DFT results

r2SCAN predicts that InAg2Sb (Pmm2) (remark: doubtful: the cell and its end members may not have kept one structure) has a formation energy referenced to the Pmm2 phases of Ag3Sb and In3Sb of 32.17 meV atom⁻¹.